| formula | symmetry | system | method | remark | result |
|---|---|---|---|---|---|
| CdHg4InSr2 | R-3m | ε = +1.6% along [1-100], all other strain components zero | PBEsol | - | average DOS within approximately ±0.2 eV of the Fermi level 0.447 states/eV per atom; strain energy Es 1.050 meV per atom; uniaxial normal stress (compression negative) 0.895 GPa |
| GeSiC2 | P-6m2 | -1% uniaxial strain along [0001] | PBEsol+D3(BJ)-ATM | - | atomic volume 13.8 Å^3/atom |
| BiS3Sb | C2 | - | PET-OMAD-S (machine-learned potential) | doubtful: it relaxed to a cell whose proportions differ from the given one's by over 8% | formation energy -0.26 eV per atom |
| NbO4Ru | Cmmm | +1% biaxial strain parallel to (010) | r2SCAN | - | maximum first-shell O–neighbour separation r_max 2.035 Å; strain perpendicular to the (010) plane -0.460 % |
| CdGe2HfO5 | P3m1 | - | MACE-MPA-0 (machine-learned potential) | doubtful: it includes the strain energy of another functional's geometry | formation energy -1.68 eV per atom |
| Ba2CuHgO4 | P4/mmm | - | PBE | - | average DOS within approximately ±0.2 eV of the Fermi level 0.089 states/eV per atom |
| BaCl2F2Sr | R-3m | - | PBE | - | computed energy band gap 3.91 eV |
| LuCoIn4 | P2/m | - | PBE | - | atomic volume 22.8 Å^3/atom |
| AgCl6Cs2Y | Fm-3m | uniaxial [001] strain of +1.5% | PBEsol | - | average electron effective mass 0.37 m_e |
| InPdSi | I4mm | - | PW91 | doubtful | average Fermi velocity 9.096 10⁵ m/s |
| NaAgO | F-43m | -1% biaxial strain in the (001) plane | PET-MAD-S 1.6 (machine-learned potential) | without LO-TO splitting | top zone-centre optical mode 256 cm⁻¹ |
| Sb2SeTe2 | - | nanosheet, biaxial in-plane strain ε = +1.2% | PBE | - | average electron effective mass 0.10 m_e |
| cubic perovskite Br3KPb | - | - | GW (G0W0@PBE) | - | computed smallest direct gap 2.471 eV |
| HfN2Nb | P3m1 | same cell size and shape as TaNbN2 | WC | - | average DOS within approximately ±0.2 eV of the Fermi level 0.718 states/eV per atom; average Fermi velocity 2.999 10⁵ m/s |
| SnSi5C6 | Cm | -3.6% biaxial strain in the (001) plane | r2SCAN | - | computed smallest direct gap 2.834 eV |
| Li4OS3Sn | Cmc21 | - | r2SCAN | doubtful: it includes the strain energy of another functional's geometry | formation energy -1.36 eV per atom |